First-principles data

| crystal | case | method | remark | largest sheet-atom displacement [Å] | total spin magnetic moment [μ_B] |
|---|---|---|---|---|---|
| single HCl on free-standing 1L 1H-MoS₂ (one molecule) with one Mo and all six of its S neighbours missing | at the vdW adsorption minimum | r²SCAN+rVV10 | the molecule can also react with the sheet | 0.01 | 6 |
| isolated H₂O molecule on free-standing graphene with a di-vacancy rimmed by 4 substitutional N atoms | in a dissociated chemisorbed configuration | r²SCAN+rVV10 | one such state, which may not be the lowest | 0.43 | 0.00 |